Simulation summary

Ca2LuN4Ta in P2/c
functional: r2SCAN with the gap of HSE06, with independent particles
extinction coefficient k of the film at 193 nm: 1.03
film n at 193 nm: 2.43

Al3NbO20Ta2Ti4 in Cm
functional: r2SCAN with the gap of HSE06, with independent particles
extinction coefficient k of the film at 193 nm: 1.14
film n at 193 nm: 2.19